r²SCAN+rVV10 run on bare AlAs (001) slab with a c(4×4)β surface reconstruction, neutral In atom on Al's site, surface cell area 1.28 nm² (remark: this method missed its lab check) finished: energy change on moving the solute from the ninth to the third atomic layer (negative if favourable) = -0.22 eV, segregation energy from the ninth to the fifth atomic layer (negative if favorable) = -0.05 eV, segregation energy from the ninth to the seventh atomic layer (negative if favourable) = -0.05 eV
rev-vdW-DF2//r²SCAN+rVV10 run on H-covered InP(001)-2×2, neutral O atom on P's site, one H atom per surface dimer, 1.39 nm² supercell (remark: r2SCAN+rVV10 missed its lab check) finished: energy change on moving the solute from the ninth to the third atomic layer (negative if favourable) = -0.54 eV, segregation energy from the ninth to the fifth atomic layer (negative if favorable) = -0.07 eV, segregation energy from the ninth to the seventh atomic layer (negative if favourable) = -0.09 eV